Relaxed structures from a DFT study of atomic Cl adsorbed on Si-terminated Mo3Si(110) precovered with 4.4 Cl per nm²

They can include metastable forms and reference structures, such as a clean host or a free molecule. Learned potentials proposed many of the starting structures, and made any amorphous part.

A slab (Cl7Mo48Si24), relaxed in rev-vdW-DF2 with the first 32 atoms held:
79
Lattice="11.9807 0 0 -3.9936 11.2955 0 0 0 22.5" pbc="T T F"
Si 5.99 0 6
Si 9.984 1.412 6
Si 1.997 2.824 6
Si 5.99 4.236 6
Si -1.997 5.648 6
Si 1.997 7.06 6
Si 5.99 8.472 6
Si -1.997 9.884 6
Mo 0.499 0.706 6.865
Mo 3.494 0.706 6.865
Mo -0.499 3.53 6.865
Mo 8.486 3.53 6.865
Mo 4.493 6.354 6.865
Mo 7.488 6.354 6.865
Mo 0.499 9.178 6.865
Mo 3.494 9.178 6.865
Mo 7.987 0.706 7.729
Mo 5.99 2.118 7.729
Mo 3.994 3.53 7.729
Mo 1.997 4.942 7.729
Mo 0 6.354 7.729
Mo -1.997 7.766 7.729
Mo 7.987 9.178 7.729
Mo 5.99 10.589 7.729
Mo 1.498 2.118 8.594
Mo 10.483 2.118 8.594
Mo 6.489 4.942 8.594
Mo 9.485 4.942 8.594
Mo 2.496 7.766 8.594
Mo 5.491 7.766 8.594
Mo -1.498 10.589 8.594
Mo 1.498 10.589 8.594
Si 0 0.002 9.449
Si 3.997 1.405 9.431
Si 7.984 2.822 9.437
Si 0 4.24 9.427
Si 3.985 5.651 9.44
Si 7.992 7.059 9.445
Si -0.007 8.47 9.441
Si 4.005 9.878 9.436
Mo 9.44 0.614 10.341
Mo 6.561 0.777 10.32
Mo 5.437 3.451 10.32
Mo 2.529 3.63 10.317
Mo 1.446 6.264 10.34
Mo -1.452 6.442 10.342
Mo -2.539 9.091 10.337
Mo 6.536 9.265 10.339
Mo 2.013 0.722 11.113
Mo 0.014 2.134 11.145
Mo 9.981 3.528 11.081
Mo 5.982 6.34 11.095
Mo 1.999 9.174 11.086
Mo 7.976 4.93 11.157
Mo 3.991 7.755 11.155
Mo 0.01 10.59 11.16
Mo 4.441 2.009 12.046
Mo 7.534 2.275 12.111
Mo 0.413 4.752 12.097
Mo 3.57 5.085 12.144
Mo 8.407 7.583 12.114
Mo -0.415 7.953 12.119
Mo 4.405 10.389 12.12
Mo 7.579 10.779 12.111
Si 6.001 0.046 12.696
Si 10.003 1.391 12.689
Si 2.09 2.88 12.696
Si 5.959 4.196 12.727
Si -2.005 5.671 12.699
Si 1.996 7.02 12.7
Si 6.001 8.495 12.705
Si -2.004 9.847 12.708
Cl 8.798 2.138 14.404
Cl -0.805 4.896 14.415
Cl 7.195 7.735 14.432
Cl 0.81 7.799 14.425
Cl 3.201 10.52 14.419
Cl -3.169 10.661 14.435
Cl 4.811 4.94 14.503

A slab (Cl7Mo48Si24), relaxed in rev-vdW-DF2 with the first 32 atoms held:
79
Lattice="11.9807 0 0 -3.9936 11.2955 0 0 0 22.5" pbc="T T F"
Si 5.99 0 6
Si 9.984 1.412 6
Si 1.997 2.824 6
Si 5.99 4.236 6
Si -1.997 5.648 6
Si 1.997 7.06 6
Si 5.99 8.472 6
Si -1.997 9.884 6
Mo 0.499 0.706 6.865
Mo 3.494 0.706 6.865
Mo -0.499 3.53 6.865
Mo 8.486 3.53 6.865
Mo 4.493 6.354 6.865
Mo 7.488 6.354 6.865
Mo 0.499 9.178 6.865
Mo 3.494 9.178 6.865
Mo 7.987 0.706 7.729
Mo 5.99 2.118 7.729
Mo 3.994 3.53 7.729
Mo 1.997 4.942 7.729
Mo 0 6.354 7.729
Mo -1.997 7.766 7.729
Mo 7.987 9.178 7.729
Mo 5.99 10.589 7.729
Mo 1.498 2.118 8.594
Mo 10.483 2.118 8.594
Mo 6.489 4.942 8.594
Mo 9.485 4.942 8.594
Mo 2.496 7.766 8.594
Mo 5.491 7.766 8.594
Mo -1.498 10.589 8.594
Mo 1.498 10.589 8.594
Si 3.985 1.421 9.436
Si 7.986 2.821 9.437
Si -0.002 4.24 9.445
Si 3.995 5.648 9.449
Si 7.991 7.061 9.427
Si 0.001 8.465 9.441
Si 3.986 9.884 9.43
Si -3.988 11.288 9.44
Mo 9.429 0.629 10.32
Mo 6.533 0.797 10.32
Mo 5.42 3.457 10.341
Mo 2.563 3.603 10.339
Mo 1.43 6.284 10.337
Mo -1.429 6.426 10.341
Mo -2.563 9.1 10.339
Mo 6.574 9.242 10.317
Mo -0.011 2.106 11.095
Mo 7.986 4.939 11.081
Mo 6 6.373 11.145
Mo 4.002 7.787 11.113
Mo -0.005 10.591 11.087
Mo 1.988 0.7 11.155
Mo 9.976 3.515 11.158
Mo 1.994 9.187 11.16
Mo 4.408 10.504 12.046
Mo 4.333 1.968 12.12
Mo 7.621 2.213 12.111
Mo 0.354 4.806 12.115
Mo 3.644 5.09 12.112
Mo 8.337 7.622 12.097
Mo -0.35 7.908 12.119
Mo 7.599 10.708 12.144
Si 6.03 0.026 12.697
Si 9.958 1.368 12.728
Si 2.015 2.842 12.705
Si 5.965 4.246 12.689
Si -1.972 5.648 12.7
Si 1.965 7.04 12.708
Si 6.012 8.577 12.695
Si -2.033 9.868 12.7
Cl 4.855 0.879 14.42
Cl 7.073 3.357 14.404
Cl 0.899 3.716 14.433
Cl 3.122 6.211 14.435
Cl 8.875 6.524 14.415
Cl -0.902 9.007 14.426
Cl 11.044 0.531 14.504

A slab (Cl7Mo48Si24), relaxed in rev-vdW-DF2 with the first 32 atoms held:
79
Lattice="11.9807 0 0 -3.9936 11.2955 0 0 0 22.5" pbc="T T F"
Si 5.99 0 6
Si 9.984 1.412 6
Si 1.997 2.824 6
Si 5.99 4.236 6
Si -1.997 5.648 6
Si 1.997 7.06 6
Si 5.99 8.472 6
Si -1.997 9.884 6
Mo 0.499 0.706 6.865
Mo 3.494 0.706 6.865
Mo -0.499 3.53 6.865
Mo 8.486 3.53 6.865
Mo 4.493 6.354 6.865
Mo 7.488 6.354 6.865
Mo 0.499 9.178 6.865
Mo 3.494 9.178 6.865
Mo 7.987 0.706 7.729
Mo 5.99 2.118 7.729
Mo 3.994 3.53 7.729
Mo 1.997 4.942 7.729
Mo 0 6.354 7.729
Mo -1.997 7.766 7.729
Mo 7.987 9.178 7.729
Mo 5.99 10.589 7.729
Mo 1.498 2.118 8.594
Mo 10.483 2.118 8.594
Mo 6.489 4.942 8.594
Mo 9.485 4.942 8.594
Mo 2.496 7.766 8.594
Mo 5.491 7.766 8.594
Mo -1.498 10.589 8.594
Mo 1.498 10.589 8.594
Si 4.011 1.408 9.428
Si 7.98 2.832 9.438
Si 0.007 4.235 9.421
Si 4 5.644 9.438
Si 7.987 7.064 9.431
Si -0.011 8.474 9.436
Si 3.994 9.885 9.446
Si -3.989 11.293 9.448
Mo 9.444 0.615 10.331
Mo 2.584 3.594 10.305
Mo 1.445 6.272 10.323
Mo -1.464 6.455 10.312
Mo -2.54 9.095 10.339
Mo 6.538 9.264 10.342
Mo 6.536 0.808 10.352
Mo 5.427 3.426 10.374
Mo 2.02 0.731 11.12
Mo 0.014 2.133 11.133
Mo 10.003 3.548 11.102
Mo 8.001 4.959 11.142
Mo 5.984 6.351 11.084
Mo 1.987 9.148 11.082
Mo 3.984 7.749 11.157
Mo -0.001 10.586 11.153
Mo 0.434 4.84 12.039
Mo 7.615 2.346 12.096
Mo 3.527 5.084 12.138
Mo 8.403 7.587 12.096
Mo -0.426 7.909 12.141
Mo 4.436 10.409 12.1
Mo 7.583 10.786 12.109
Mo 4.351 1.871 12.253
Si 9.994 1.383 12.698
Si 2.021 2.923 12.666
Si 6.009 4.239 12.692
Si -1.913 5.715 12.69
Si 1.968 7.02 12.727
Si 5.988 8.496 12.703
Si -1.991 9.843 12.704
Si 2.004 11.233 12.653
Cl 8.797 2.196 14.414
Cl 4.815 4.98 14.41
Cl 7.207 7.741 14.417
Cl 3.149 10.626 14.405
Cl -3.145 10.662 14.418
Cl 0.815 7.77 14.495
Cl 4.387 1.692 14.628

A slab (Cl7Mo48Si24), relaxed in rev-vdW-DF2 with the first 32 atoms held:
79
Lattice="11.9807 0 0 -3.9936 11.2955 0 0 0 22.5" pbc="T T F"
Si 5.99 0 6
Si 9.984 1.412 6
Si 1.997 2.824 6
Si 5.99 4.236 6
Si -1.997 5.648 6
Si 1.997 7.06 6
Si 5.99 8.472 6
Si -1.997 9.884 6
Mo 0.499 0.706 6.865
Mo 3.494 0.706 6.865
Mo -0.499 3.53 6.865
Mo 8.486 3.53 6.865
Mo 4.493 6.354 6.865
Mo 7.488 6.354 6.865
Mo 0.499 9.178 6.865
Mo 3.494 9.178 6.865
Mo 7.987 0.706 7.729
Mo 5.99 2.118 7.729
Mo 3.994 3.53 7.729
Mo 1.997 4.942 7.729
Mo 0 6.354 7.729
Mo -1.997 7.766 7.729
Mo 7.987 9.178 7.729
Mo 5.99 10.589 7.729
Mo 1.498 2.118 8.594
Mo 10.483 2.118 8.594
Mo 6.489 4.942 8.594
Mo 9.485 4.942 8.594
Mo 2.496 7.766 8.594
Mo 5.491 7.766 8.594
Mo -1.498 10.589 8.594
Mo 1.498 10.589 8.594
Si 11.975 0.001 9.432
Si 3.999 1.406 9.429
Si 8.003 2.822 9.447
Si 0.003 4.239 9.432
Si 3.979 5.645 9.43
Si 7.988 7.065 9.439
Si 4.009 9.879 9.43
Si 0.004 8.472 9.455
Mo 6.578 0.77 10.308
Mo 5.445 3.444 10.314
Mo 2.54 3.623 10.32
Mo 1.44 6.284 10.331
Mo -1.447 6.436 10.323
Mo -2.533 9.083 10.336
Mo 9.414 0.603 10.376
Mo 6.537 9.281 10.356
Mo 2.01 0.714 11.117
Mo 0.004 2.118 11.114
Mo 9.987 3.537 11.11
Mo 5.989 6.33 11.071
Mo 3.992 7.764 11.149
Mo 2.014 9.196 11.13
Mo 0.011 10.598 11.146
Mo 7.985 4.937 11.152
Mo 4.426 2.021 12.046
Mo 7.516 2.26 12.136
Mo 0.379 4.789 12.078
Mo 3.589 5.108 12.09
Mo 8.428 7.588 12.085
Mo -0.412 7.918 12.149
Mo 7.618 10.818 12.098
Mo 4.35 10.343 12.256
Si 6.014 0.104 12.674
Si 10.01 1.414 12.692
Si 2.072 2.836 12.697
Si 5.962 4.198 12.72
Si -1.927 5.71 12.699
Si 1.992 7.011 12.707
Si 5.988 8.409 12.652
Si -1.983 9.829 12.709
Cl 8.847 2.185 14.407
Cl 0.941 3.706 14.43
Cl 7.133 7.798 14.399
Cl -3.179 10.668 14.414
Cl 4.759 4.965 14.461
Cl 0.841 7.721 14.481
Cl 4.403 10.187 14.629
